formula; space group; case; functional; remark; result; experiment
bcc Nb; -; -; GGA-PBEsol; -; bulk modulus 181 GPa; bulk modulus = 170 GPa (bcc)
Ni4SnSb; P4mm; +4.5% [001]/[110] shear strain; MS-PBEl; -; density of states within about 0.2 eV of the Fermi energy 0.687 states/eV per atom; -
CuAg5; Cmmm; -1.5% biaxial strain in the (001) plane; SevenNet-l3i5 (machine-learned potential); -; volume 17 Å^3/atom; -
Al3SbAs2; P-3m1; -; GGA-PBEsol; -; volume 20 Å^3/atom; -
Al; P6/mmm; -; EAM (force field); -; bulk modulus 79 GPa; Al (Fm-3m): bulk modulus = 75 GPa (293 K)
CoPdNi2Si4; Pm; -; LDA; -; calculated energy gap 0.0 eV; -
Fe3Co4Ge2; P-3m1; -; HSE; -; magnetic moment per atom 1.8 μB per atom; -
HfAu4Hg; C2/m; -; r²SCAN; "doubtful: it relaxed to a cell whose proportions differ from the given one's by over 8%; without LO-TO splitting"; ω_max(Γ) 149 cm⁻¹; -
Po; P3221; -; GGA-PBEsol; -; wavenumber of the lowest-lying optical phonon at the Brillouin zone centre (negative if imaginary) 46.29 cm⁻¹; -
delafossite YCuO2; R-3m; +3% (0001) biaxial strain, out-of-plane dimension fixed; r²SCAN; doubtful; harmonic mean of the directional hole effective masses 2.897 m₀; -
HfZr3O8; I-42m; -; DD-RSH-CAM; -; calculated energy gap 6.8 eV; -
sillimanite (Al2SiO5); Pnma; -; r²SCAN; -; "energy at which optical absorption first reaches 10 per micrometre 7.579 eV; optical reflectivity at a wavelength of 589 nm 5.934 %; 589 nm refractive index 1.644; extinction coefficient at 589 nm 0.000; 193 nm refractive index 1.850; extinction coefficient at 193 nm 0.034"; refractive index = 1.66 (sillimanite, at 589 nm, average over directions)